First-principles data

1. NbFe2Pt8 (space group C2/m): r²SCAN with spin–orbit coupling orbital moments (spins along b, Nb) -0.029 μB, orbital moments (spins along b, Fe) 0.068 μB, orbital moments (spins along [0.92 0 1], Nb) 0.002 μB, orbital moments (spins along [0.92 0 1], Fe) 0.069 μB